compound & method & remark & ion-relaxed inverse interfacial capacitance C$_i$⁻¹ [m²/F] & relaxed-ion equivalent oxide thickness change ΔEOT [Å] \\
\hline
P41212 TeO2(101) on Fm-3m Au(100) & r2SCAN+rVV10 & an idealized interface; this method failed its lab check & -1.2 & -0.4 \\
trigonal Si$_3$N$_4$ (10-10)/rutile IrO$_2$ (100) junction, which rearranged & r2SCAN+rVV10 & carriers leaked into the film; an idealized interface; this method failed its lab check & 0.2 & 0.1 \\
Fm-3m ZrO2(111) on P63/mmc Co(0001) & r2SCAN+rVV10 & it rests on a soft mode; an idealized interface; this method failed its lab check & -1.5 & -0.5 \\
tetragonal ZrO$_2$ (001)/bcc Nb (100) junction & r2SCAN+rVV10 & an idealized interface; this method failed its lab check & -0.7 & -0.2 \\
cubic BaZrO$_3$ (100) (distorted by relaxation)/fcc Pt (100) junction & r2SCAN+rVV10 & it rests on a soft mode; an idealized interface; this method failed its lab check & 0.9 & 0.3 \\
trigonal GeO$_2$ (10-10)/hexagonal WC (11-20) junction & r2SCAN+rVV10 & an idealized interface; this method failed its lab check & -1.8 & -0.6 \\
cubic LaAlO$_3$ (110)/cubic TaC (100) junction & r2SCAN+rVV10 & an idealized interface; this method failed its lab check & -0.1 & 0.0 \\
Pnma SrZrO3(010) on Fm-3m Pt(100) & r2SCAN+rVV10 & it rests on a soft mode; an idealized interface; this method failed its lab check & -0.1 & 0.0 \\
rhombohedral LiTaO$_3$ (11-20)/fluorite-type NiSi$_2$ (110) junction & r2SCAN+rVV10 & carriers leaked into the film; it rests on a soft mode; an idealized interface; this method failed its lab check & 0.5 & 0.2 \\
ferroelectric orthorhombic HfO$_2$ (110)/cubic FeCo (110) junction & r2SCAN+rVV10 & an idealized interface; this method failed its lab check & 0.4 & 0.1 \\
trigonal SiO$_2$ (01-11)/bcc Ta (100) junction & r2SCAN+rVV10 & carriers leaked into the film; an idealized interface; this method failed its lab check & -1.0 & -0.3 \\
Pnma LaLuO3(001) on Fm-3m Ni(110) & r2SCAN+rVV10 & an idealized interface; this method failed its lab check & 0.3 & 0.1 \\